PtCu3 [Pm-3m] by MS0 -> density of states within about 0.4 eV of the Fermi energy 0.503 states/eV per atom
tetragonal Ta2VAlN2 [P4/nmm] by HSE06 -> density of states within about 0.4 eV of the Fermi energy 0.301 states/eV per atom